Computed values

Formula  Space group  System  Functional  Remark  Result
Ga₂AlN₂As  No. 156  -  mBEEF  doubtful: it includes the strain energy of another functional's geometry  formation energy from the elements -0.47 eV per atom
Ag3NbSe2Te2  Cmm2  Zn substituting for Ag (site 2 of 2), 1 in 12  DFT-r2SCAN  -  ΔE_sub 0.05 eV
E-phase TiNiSi  -  -  HISS  -  average DOS within approximately ±0.4 eV of the Fermi level 0.197 states/eV per atom
Ag₅Cu₂  No. 139  Li substitutional on Ag (site 3 of 3), 1 in 25  PET-OMat-S (machine-learned potential)  -  ΔE_sub -0.61 eV